First-principles data

alpha-gallium oxide (R-3c, No. 167), (0001) slab by r2SCAN => NH3 adsorption energy at a metal or metalloid cation site -1.39 eV